Computed values

r2SCAN run on Ti8Mo9Al47 (Pmmm) finished: cell volume per atom = 15.2 Å^3/atom
PBEsol run on YbSc4O6 (Cmcm) finished: cell volume per atom = 11.3 Å^3/atom
r2SCAN run on Mo3N2 (molybdenum nitride) (P63/mcm) finished: cell volume per atom = 11.2 Å^3/atom
r2SCAN+rVV10 run on Zr2O3Te (P21/c) finished: cell volume per atom = 15.8 Å^3/atom